| Compound | Symmetry | Method | Remark | Formation energy [eV/atom] | measured |
|---|---|---|---|---|---|
| YScAlN3 | P3m1, No. 156 | GGA-PBEsol | doubtful: it includes the strain energy of another functional's geometry | -1.67 | - |
| Ga4AlP2N3 | Cm, No. 8 | GGA-PBE | - | -0.37 | - |
| alpha-MoSi2 | I4/mmm | GGA-PBE | - | -0.49 | formation enthalpy -0.455 eV/atom (298 K) |
| Ca2MoWO8 | I-4, No. 82 | DFT-LDA | - | -2.91 | - |